Simulation summary

Within r²SCAN+rVV10, MgPt2Ti (Fm-3m) is found to have a density of 12.41 g/cm³, an energy above competing phases of 51 meV/atom, a cohesive energy of 5.62 eV/atom and a states at Fermi level of 0.63 per eV per atom.

Br6Cs2HgPd (I4/mmm) was studied in r²SCAN+rVV10, where its magnetic moment equals 0.00 μB per atom.